First-principles data

We ran hybrid DFT (HSE06) on Pb4Ge2TeSe5 (space group C2/m, monoclinic) (remark: doubtful: it includes the strain energy of another functional's geometry) and found that its Pb2GeTe3–Pb2GeSe3 mixing energy (Immm endmembers as reference) is 2.809 meV/atom.